r2SCAN run on amorphous InGaZnO4, Ga atom (neighbours O at 1.84, 1.85 and 1.89 Å; nearest metal Zn at 2.90 Å; 1.97 Å from the defect) with the most spin in its sphere at an O vacancy holding one H (charge 0; as H on metal; the missing O was bonded to 1 In, 1 Ga and 2 Zn; nearest metals Ga at 2.0 Å, Zn at 2.2 Å, In at 2.3 Å, Zn at 2.4 Å and In at 3.5 Å) (remark: a learned potential made the glass; it may ionize in a larger cell; this form is never the stable one in HSE06) finished: spin-up minus spin-down s-electron count in the atomic PAW sphere = 0.164 electrons, p-orbital spin population in the atom's PAW sphere = 0.115 electrons, local d spin magnetization in the PAW sphere = 0.000 electrons